Calculated properties

## Ti3Nb2Zn (space group Cmmm)
PBEsol results
lowest q = 0 optical phonon frequency ν_opt (minus sign if imaginary): 106.2 1/cm

## LaMgNi₂Ga₂ (space group P3̄m1), at 6 GPa
PET-OMat-S (machine-learned potential) results
lowest q = 0 optical phonon frequency ν_opt (minus sign if imaginary): 85.61 1/cm

## MoTeS₄ (space group P2/m), +1% biaxial strain in the (100) plane
rVV10 results
remark: doubtful: it relaxed to a cell whose proportions differ from the given one's by over 8%
lowest q = 0 optical phonon frequency ν_opt (minus sign if imaginary): 76.07 1/cm

## Ga₃AlPSb₃ (space group R3m)
MACE-MPA-0 (machine-learned potential) results
lowest q = 0 optical phonon frequency ν_opt (minus sign if imaginary): 39.10 1/cm

## RuPt₅ (space group Cmmm)
HSE06 results
lowest q = 0 optical phonon frequency ν_opt (minus sign if imaginary): 95.06 1/cm

## GaAl₃P₂As₂ (space group R3m)
r2SCAN results
lowest q = 0 optical phonon frequency ν_opt (minus sign if imaginary): 65.26 1/cm

## Mg2GaPN4 (space group Pmn21), +0.8% biaxial strain in the (001) plane
r2SCAN results
lowest q = 0 optical phonon frequency ν_opt (minus sign if imaginary): 155.7 1/cm
average ε_∞: 4.385
directionally averaged long-wavelength refractive index: 2.094

## KGaSe₂ (space group I4̄2d)
PET-MAD-S 1.6 (machine-learned potential) results
lowest q = 0 optical phonon frequency ν_opt (minus sign if imaginary): 49.65 1/cm

## Sc₃In₂GaN₆ (space group P3m1)
PBEsol results
lowest q = 0 optical phonon frequency ν_opt (minus sign if imaginary): 55.85 1/cm

## double antiperovskite Li₆OSI₂
PBEsol results
lowest q = 0 optical phonon frequency ν_opt (minus sign if imaginary): 80.86 1/cm

## Rb₂PoI₆ (space group I4/m)
LDA results
lowest q = 0 optical phonon frequency ν_opt (minus sign if imaginary): 25.50 1/cm

## Xe (space group P63/mmc), at 3 GPa
SevenNet-l3i5+D3(BJ) (machine-learned potential) results
lowest q = 0 optical phonon frequency ν_opt (minus sign if imaginary): 26.94 1/cm